At the harmonic transition-state theory on rev-vdW-DF2 level, the reaction CH2CHCH* → C2H2* + CH2* on Al-terminated Ni2Al3(10-11) (remark: this method missed its lab check on barriers) shows a log10 of the rate constant of the forward reaction in s⁻¹ at 200 °C of 1.8, a log10 of the rate constant of the forward reaction in s⁻¹ at 300 °C of 3.7, a log10 of the rate constant of the forward reaction in s⁻¹ at 400 °C of 5.1 and a lg(k_rev/s⁻¹) at 300 °C, site-normalised, unit coverages of -0.2.
At the harmonic transition-state theory on r2SCAN+rVV10//rev-vdW-DF2 level, the reaction HI* → H* + I* on Ir(111) precovered with 5.8 I per nm² (1.03 nm² cell) (remark: the same calculation in rev-vdW-DF2 missed its lab check on clean surfaces' barriers) shows a log10 of the rate constant of the forward reaction in s⁻¹ at 200 °C of 11.7, a log10 of the rate constant of the forward reaction in s⁻¹ at 300 °C of 12.0, a log10 of the rate constant of the forward reaction in s⁻¹ at 400 °C of 12.1 and a lg(k_rev/s⁻¹) at 300 °C, site-normalised, unit coverages of 3.4.
At the harmonic transition-state theory on optB88-vdW//rev-vdW-DF2 level, the reaction Al(CH3)3* → Al(CH3)2* + CH3* on Al-terminated RuAl(100) precovered with 2.5 (EtCp) per nm² (1.61 nm² cell) (remark: the same calculation in rev-vdW-DF2 missed its lab check on clean surfaces' barriers; the barrier may be far too high, as the path may not begin at the reactant's lowest pose; the saddle has no imaginary mode on a rigid slab; the layer rearranges into a higher form than its reference, and a lower one may exist; the search may have missed a lower arrangement of the layer) shows a log10 of the rate constant of the forward reaction in s⁻¹ at 200 °C of 0.0, a log10 of the rate constant of the forward reaction in s⁻¹ at 300 °C of 1.7 and a log10 of the rate constant of the forward reaction in s⁻¹ at 400 °C of 3.0.
At the harmonic transition-state theory on RPBE//rev-vdW-DF2 level, the reaction CH3OH* → CH3* + OH* on Hf/N-terminated HfN(100) shows a log10 of the rate constant of the forward reaction in s⁻¹ at 200 °C of 5.9, a log10 of the rate constant of the forward reaction in s⁻¹ at 300 °C of 7.3, a log10 of the rate constant of the forward reaction in s⁻¹ at 400 °C of 8.2, a lg(k_rev/s⁻¹) at 300 °C, site-normalised, unit coverages of -15.5 and a reactive sticking coefficient at 300 °C (log10) of -6.7.
At the harmonic transition-state theory on RPBE//rev-vdW-DF2 level, the reaction SiH2Cl2* → SiH2Cl* + Cl* on Ni-terminated δ-Ni2Si(100) (axes b < a < c) precovered with 5.7 Cl per nm² (1.05 nm² cell) (remark: the layer rearranges into a higher form than its reference, and a lower one may exist; the barrier may be too high, as the path starts above the reactants' lowest state) shows a log10 of the rate constant of the forward reaction in s⁻¹ at 200 °C of 3.3, a log10 of the rate constant of the forward reaction in s⁻¹ at 300 °C of 5.0 and a log10 of the rate constant of the forward reaction in s⁻¹ at 400 °C of 6.1.
At the harmonic transition-state theory on r2SCAN+rVV10//rev-vdW-DF2 level, the reaction Al(CH3)I2* → AlI2* + CH3* on Al/Cu-terminated η2-CuAl(001) (axes b < c < a) (remark: the same calculation in rev-vdW-DF2 missed its lab check on barriers) shows a log10 of the rate constant of the forward reaction in s⁻¹ at 200 °C of 5.9, a log10 of the rate constant of the forward reaction in s⁻¹ at 300 °C of 7.0, a log10 of the rate constant of the forward reaction in s⁻¹ at 400 °C of 7.8, a lg(k_rev/s⁻¹) at 300 °C, site-normalised, unit coverages of 8.9 and a reactive sticking coefficient at 300 °C (log10) of 0.0.
At the harmonic transition-state theory on r2SCAN+rVV10//rev-vdW-DF2 level, the elementary reaction Al(C2H5)3(ads) + ZrF4(ads) → Al(C2H5)3F(ads) + ZrF3(ads) on the Al-terminated (110) surface of ZrAl3 (D0_23) (remark: the same calculation in rev-vdW-DF2 missed its lab check on barriers; the barrier may be too low, as DFT didn't follow the whole path) shows a log10 k_fwd (s⁻¹ per site, unit coverages) at 200 °C of -3.7, a log10 k_fwd (s⁻¹ per site, unit coverages) at 300 °C of -0.4, a log10 k_fwd (s⁻¹ per site, unit coverages) at 400 °C of 1.8 and a lg(k_rev/s⁻¹) at 300 °C, site-normalised, unit coverages of 5.2.
At the harmonic transition-state theory on rev-vdW-DF2 level, the reaction cyclo[CH2CH2CH2CH2CHCH]* → cyclo[CH2CH2CH2CHCHCH]* + H* on Mo/Si-terminated tetragonal MoSi2(110) (remark: this method missed its lab check on barriers) shows a log10 of the rate constant of the forward reaction in s⁻¹ at 200 °C of 6.6, a log10 of the rate constant of the forward reaction in s⁻¹ at 300 °C of 7.8, a log10 of the rate constant of the forward reaction in s⁻¹ at 400 °C of 8.6, a lg(k_rev/s⁻¹) at 300 °C, site-normalised, unit coverages of 8.8 and a reactive sticking coefficient at 300 °C (log10) of 0.0.
At the harmonic transition-state theory on r2SCAN+rVV10//rev-vdW-DF2 level, the reaction CuCl* → Cu* + Cl* on Al-terminated θ-CuAl2(001) precovered with 19.2 H per nm² (1.46 nm² cell) (remark: the same calculation in rev-vdW-DF2 missed its lab check on clean surfaces' barriers; the barrier may be too high, as the path starts above the reactants' lowest state; the saddle has no imaginary mode on a rigid slab; the surface itself rearranges; the layer rearranges into a higher form than its reference, and a lower one may exist; the saddle is mainly another motion than the bond's breaking) shows a log10 of the rate constant of the forward reaction in s⁻¹ at 200 °C of 3.2, a log10 of the rate constant of the forward reaction in s⁻¹ at 300 °C of 4.8, a log10 of the rate constant of the forward reaction in s⁻¹ at 400 °C of 5.9 and a log10 of the reactive sticking coefficient at 300 °C, neglecting site blocking by the layer of 0.0.
At the harmonic transition-state theory on rev-vdW-DF2 level, the SiBr3N(CH3)2* → N(CH3)2* + SiBr3* step on the Si-terminated ZrSi2(021) slab (bulk axes ordered c < a < b) (remark: this method missed its lab check on barriers; only an estimate, as no saddle converged) shows a log10 of the rate constant of the forward reaction in s⁻¹ at 200 °C of 2.0, a log10 of the rate constant of the forward reaction in s⁻¹ at 300 °C of 3.9, a log10 of the rate constant of the forward reaction in s⁻¹ at 400 °C of 5.2, a lg(k_rev/s⁻¹) at 300 °C, site-normalised, unit coverages of -8.0 and a reactive sticking coefficient at 300 °C (log10) of -8.0.
According to harmonic transition-state theory on optB88-vdW//rev-vdW-DF2, H2O* → OH* + H* on Mo(110) precovered with 6.2 I/nm² (A = 1.12 nm²) (remark: the same calculation in rev-vdW-DF2 missed its lab check on clean surfaces' barriers) has a log10 of the rate constant of the forward reaction in s⁻¹ at 200 °C of 7.2, a log10 of the rate constant of the forward reaction in s⁻¹ at 300 °C of 8.1, a log10 of the rate constant of the forward reaction in s⁻¹ at 400 °C of 8.8 and a lg(k_rev/s⁻¹) at 300 °C, site-normalised, unit coverages of -1.6.
According to harmonic transition-state theory on rev-vdW-DF2, CoCl2* → CoCl* + Cl* on Co-precovered Al/Co-terminated CoAl(110) (17.6 Co/nm²) (A = 0.91 nm²) (remark: this method missed its lab check on clean surfaces' barriers; it may split as it lands; the barrier may be too high, as the path starts above the reactants' lowest state) has a log10 of the rate constant of the forward reaction in s⁻¹ at 200 °C of 9.2, a log10 of the rate constant of the forward reaction in s⁻¹ at 300 °C of 9.8 and a log10 of the rate constant of the forward reaction in s⁻¹ at 400 °C of 10.2.